The reaction C2H5S2* → C2H4S + S* + H* at a full inhibitor layer of 1,2-ethanedithiol (bound by ethanedithiol + NH2* → C2H5S2* + NH3; 3.4 per nm²) on amorphous Si3N4 with 4.3 NH2 and 4.3 NH per nm² (1.16 nm² cell) was studied in transition-state theory on r2SCAN+rVV10 (remark: this method missed its lab check on layers' densities and losses; its edge-sharing tetrahedra may be unusually reactive; one patch of a glass that a learned potential made; other bonds change too; the reference surface relaxed to a lower form; the slab has a lower form), where its forward activation energy from the Arrhenius equation at 250 °C equals 2.11 eV, its log₁₀(A_f/s⁻¹) at 250 °C equals 12.4, its log10(k_f/s⁻¹) at 250 °C equals -7.9, its lg(k_rev/s⁻¹), T = 250 °C equals -0.9, its E_A (Arrhenius) for volatile product desorption at 250 °C equals 0.47 eV and its log10 of the pre-exponential factor for product desorption in s⁻¹ at 250 °C equals 15.6.
An In atom (bonded to 6 O at 2.08 to 2.47 Å) in amorphous In-Ga-Zn oxide (In:Ga:Zn = 2:2:1) (defect-free, quenched sample 1) was studied in r2SCAN with semicore states (remark: such values missed their lab check, which had only other elements; a learned potential made the glass), where its nuclear quadrupole interaction constant C_Q(¹¹⁵In) equals -205 MHz.
a Pca2_1 ZrO2 (101) slab in vacuum (8 cation layers) (spontaneous polarization along c, positive termination gains 1 Cl⁻ and negative termination gains 1 H⁺, both per 37 Å²) was studied in r2SCAN+rVV10 (remark: not checked against measurements), where its surface stress f along the 5.06 Å cell axis (f > 0 for tension) equals 0.48 N/m, its transverse surface stress (90° to the 5.06 Å cell axis, tensile > 0) equals 3.21 N/m and its magnitude of the shear component of the surface stress along the 5.06 Å axis equals 1.06 N/m.
Y-doped polar orthorhombic Hf0.5Zr0.5O2 (Pca2₁) with Y on 6.25% of cation sites and charge-compensating vacancies on 1.56% of O sites (polar-phase (111) in-plane lattice, ε_∥ = +2%, this phase in its lowest-energy epitaxial orientation, single quasirandom Hf15Zr15Y2O63 supercell) was studied in LDA (remark: not checked against measurements), where its calculated VBM–CBM gap (counting any defect levels) equals 3.41 eV.
the gas-phase reaction AlMe2(NEtMe) → AlHMe2 + MeN=CHMe was studied in transition-state theory on r2SCAN-D4//PBE0-D3(BJ) (remark: not checked against measurements; the saddle lies below the separated products), where its log10 of the first-order rate coefficient at the high-pressure limit, in s⁻¹, at 200 °C equals -1.5, its log10 of the first-order rate coefficient at the high-pressure limit, in s⁻¹, at 300 °C equals 1.1 and its log10 of the first-order rate coefficient at the high-pressure limit, in s⁻¹, at 400 °C equals 2.9.
An O atom (neighbours Ga at 1.88 Å (which has 5 O), Ga at 2.05 Å (5 O), In at 2.10 Å (5 O), In at 2.37 Å (6 O)) in amorphous In-Ga-O with In:Ga = 1:1 (defect-free quenched configuration #3, spectral broadening 1 eV, measured ZnO peak used as the energy calibration standard) was studied in r2SCAN with a full core hole (remark: not checked against measurements; a learned potential made the glass), where its oxygen K-edge photoabsorption cross section at peak 1 of 4 equals 1.18 Mb, its absolute height of the 2nd of 4 peaks in the oxygen K-edge absorption spectrum equals 0.73 Mb, its O K-edge absorption cross section at the 3rd of 4 peaks equals 0.87 Mb and its absolute height of the 4th of 4 oxygen K-edge XAS peaks equals 0.45 Mb.
Sn-doped Pd(111) (one substitutional dopant, site 4.5 Å below the surface) was studied in rev-vdW-DF2 (remark: this method missed its lab check on pure metals), where its substitution energy E_sub (Sn from solid α-Sn, Pd to solid Pd) equals -2.22 eV.
The band of the bend of OH bonded to two Al and Hf (mixed with the rock of CH3 bonded to O; the highest in wavenumber of 3 such; one mode per cell) at the reacting site after the step O-H* + Hf(MeCp)2Me(OMe) → O-Hf(MeCp)2(OMe)* + CH4 on hydroxyl-terminated α-Al2O3(0001) (15.3 μ-OH/nm²) (computational cell 1.4 nm² in area) was studied in GGA-PBEsol (remark: not checked against measurements; the product may have lower forms), where its IR intensity per cell from the dynamic dipole normal to the surface equals 1.2 km/mol.
Within GGA-PBEsol, the Pb impurity on the (100) surface of Cu (Fm-3m) (surface: vicinal (9 -1 1), unreconstructed, step direction: [011], terrace width: 11.4 Å, coverage: 1 Pb per 7.6 Å of step, site: step-attached adatom) is found to have a vertical distance above the unrelaxed step edge of 0.34 Å, a lateral position relative to the bulk-terminated step edge (lower-terrace side positive) of 2.60 Å and a d_min(Pb-Cu) of 2.72 Å.
Within rev-vdW-DF2, the reaction Rh(CH2CHCH2)3(g) → Rh(s) + 21/4 C(s) + 15/4 CH4(g) (remark: this method missed its lab check, putting depositions too far uphill) is found to have a ΔE_rxn (electronic) of -5.27 eV, a reaction free energy ΔG(T = 200 °C, p_i = 1 bar for each gas) of -6.95 eV, a reaction free energy ΔG(T = 300 °C, p_i = 1 bar for each gas) of -7.27 eV and a reaction free energy ΔG(T = 400 °C, p_i = 1 bar for each gas) of -7.58 eV.
An O atom (neighbours Ga at 1.90 Å (which has 4 O), Zn at 1.92 Å (4 O), Zn at 1.96 Å (4 O), In at 2.62 Å (5 O); 2.5 Å from the defect) at interstitial H (charge -1; as H on metal; nearest metals Zn at 1.7 Å, Ga at 1.7 Å, Zn at 2.7 Å, Ga at 3.2 Å and Ga at 3.2 Å) in amorphous InGaZnO4 (a-InGaZnO4) was studied in r²SCAN (remark: not checked against measurements; a learned potential made the glass; usually not the lowest form at this charge; without the cell's charged background, about 0.2 eV higher per unit of positive charge; with the core hole its sign may differ), where its initial-state O 1s core-level binding energy shift relative to the O average in the defect-free film equals -0.14 eV and its ΔE_B(O 1s, initial state) with respect to the same site in the defect-free cell equals -0.85 eV.
the gas-phase dissociation SbH2(SMe) → SbH(SMe) + H was studied in CCSD(T)//ωB97X-D3(BJ) (remark: not checked against measurements), where its D_0 equals 2.65 eV.
an isolated pair of neutral As and Ag atoms (lowest electronic state found, head-on collision, by centre-of-mass energy) was studied in scalar-relativistic LDA (remark: not checked against measurements), where its minimum internuclear distance at a collision energy of 1 eV equals 1.810 Å, its minimum internuclear distance at a collision energy of 3 eV equals 1.725 Å, its minimum internuclear distance at a collision energy of 10 eV equals 1.561 Å, its minimum internuclear distance at a collision energy of 30 eV equals 1.357 Å, its minimum internuclear distance at a collision energy of 100 eV equals 1.111 Å and its minimum internuclear distance at a collision energy of 300 eV equals 0.884 Å.
Within ωB97M-V//ωB97X-D3(BJ), the gas-phase dissociative electron attachment e⁻ + TiCl3(OtBu) → TiCl2(OtBu)⁻ + Cl (remark: not checked against measurements) is found to have a 0 K thermochemical threshold energy of 2.46 eV.
Within r2SCAN+rVV10, the reaction BuSH → C4H9S* + H* (by C-H scission; BuSH = butanethiol) on bare Ru(0001) slab (1.01 nm² of surface per supercell) (remark: this method missed its lab check on barriers) is found to have an activation energy E_a referenced to the adsorbed state of 0.50 eV and a transition-state energy relative to the separated reactants of -1.59 eV.
substitutional S on Si sites at the (011) twin boundary in C54 TiSi2 (0.88 nm⁻² solute, setting a < b < c) was studied in r2SCAN + Landauer transport (remark: this method missed its lab check on pure metals' clean boundaries; the solute hardly binds there; the solute's site lies off the boundary plane; may not be converged), where its increase in resistance-area product over the clean boundary equals 0.079 fΩ m², its area-normalized resistance equals 0.905 fΩ m², its mean electron reflection probability equals 35.7 % and its Landauer conductance per unit area equals 0.3938 ×10¹⁵ S/m².